[r2SCAN+D3(BJ)] C₉H₅N (P1̄, #2), +0.75% isotropic strain within the (001) plane: unit cell dimension a = 3.790 Å, lattice constant b = 8.842 Å, lattice parameter c = 10.15 Å, crystallographic density Dx = 1.287 g cm⁻³, mean distance to the closest neighbouring atom = 1.148 Å, minimum first-shell coordination distance d_min of H = 1.081 Å
[vdW-DF] Sc3Pd4Zn2 (C2/m): volume per atom = 18 A^3/atom
[rVV10] C₆H₁₀Cl₄N₄Pt (P1̄, #2), at 2 gigapascals: computed energy band gap = 2.1 eV
[LDA] CrIr₇ (Fm3̄m, #225), (111) in-plane biaxial strain of +3%, no out-of-plane cell relaxation: ⟨σ∥⟩ (tension positive) = 23.38 GPa
[GW (G0W0 from r2SCAN)] AgGaS₂ (R3̄m, #166), +0.75% shear deformation between [112̄0] and [11̄00]: computed minimum direct band gap = 2.439 eV [measured: unstrained AgGaS2 (chalcopyrite, I-42d): band gap 2.76 eV]
[r2SCAN+rVV10] FeIrPtGa (F4̄3m, #216): formation energy = -0.3 eV per atom
[r²SCAN] Ca2MgAuN (P4/mmm): near-Fermi-level density of states (DOS, window half-width ≈ 0.2 eV) = 0.496 states/eV per atom, arithmetic mean of the Voigt and Reuss shear moduli = 35.66 GPa, modulus of elasticity (Hill average) = 90.88 GPa, C11 = 124.5 GPa, C12 = 26.45 GPa, C13 = 42.11 GPa
[r²SCAN] HgIn₄Sb₄Te (R3m, #160): volume per atom = 35 A^3/atom
[GGA-PBEsol] Mg₂CrN₃ (C2/c, #15), using the Mg₂WN₃ cell parameters: near-Fermi-level density of states (DOS, window half-width ≈ 0.4 eV) = 0.338 states/eV per atom, spin polarisation of the electronic states near the Fermi level = 91.14 %, highest spin magnetic moment among all atomic sites = 0.934 Bohr magnetons
[PET-OMAD-S (machine-learned potential)] GaSb (Pa3̄, #205), +0.8% isotropic strain within the (111) plane: volume per atom = 26 A^3/atom
[SevenNet-l3i5 (machine-learned potential)] AuScO₂ (R3̄m, #166), using the AgScO₂ cell parameters: incompressibility = 129 GPa
[PET-MAD-S 1.6+D3(BJ) (machine-learned potential)] Ca₃PBrCl₂ (P4/mmm, #123): volume per atom = 27 A^3/atom
[r²SCAN] Rh4Zn3Sb (I4/mmm): formation energy = -0.5 eV per atom
[HSE12s] cubic TiS2 (Fd-3m), +1.12% shear strain between [001] and [110]: computed minimum direct band gap = 0.285 eV
[RPA@r2SCAN] V2MoTiN4 (P-6m2): formation energy = -1.0 eV per atom
[mBJ] PbTi₂SnO₆ (Fm3̄m, #225), at 2 gigapascals: computed minimum direct band gap = 1.612 eV
[r²SCAN] Fe₃CoPtNi₇ (Pmm2, #25): near-Fermi-level density of states (DOS, window half-width ≈ 0.4 eV) = 0.535 states/eV per atom, spin polarisation of the electronic states near the Fermi level = -46.35 %, highest spin magnetic moment among all atomic sites = 3.253 Bohr magnetons
[r²SCAN] Al₃B₃N₄As₂ (P3m1, #156): formation energy = -0.5 eV per atom
[MS0] Pd₂Ge₃ (P6₃/mmc, #194): near-Fermi-level density of states (DOS, window half-width ≈ 0.2 eV) = 0.316 states/eV per atom
[r²SCAN] PdNi₂InSb (P3m1, #156): near-Fermi-level density of states (DOS, window half-width ≈ 0.2 eV) = 0.519 states/eV per atom, arithmetic mean of the Voigt and Reuss shear moduli = 49.41 GPa, modulus of elasticity (Hill average) = 132.1 GPa, C11 = 209.5 GPa, C12 = 133.0 GPa, C13 = 77.21 GPa
[GGA-PBEsol] Fr₃YLu₂S₆ (C2/m, #12): volume per atom = 28 A^3/atom
[vdW-DF-cx] SbOBr (P4/nmm, #129), (001) in-plane biaxial strain of +4.5%, no out-of-plane cell relaxation (remark: doubtful: it relaxed to a cell whose proportions differ from the given one's by over 8%): hole eff. mass (directional harmonic avg.) = 0.985 m_e, strain energy Es = 41.84 meV/atom, ⟨σ∥⟩ (tension positive) = 6.668 GPa
[HSE] scheelite-type ScVO₄ (I4₁/a, #88), (001) in-plane biaxial strain of +1%, no out-of-plane cell relaxation: mean distance to the closest neighbouring atom = 1.805 Å, minimum first-shell coordination distance d_min of V = 1.721 Å, largest V–ligand distance in the first coordination shell = 1.721 Å
[rVV10] Nb₄Se₃S₅ (Cm, #8), Cm-ordered, unlike-pair fraction 50%: formation energy = -1.0 eV per atom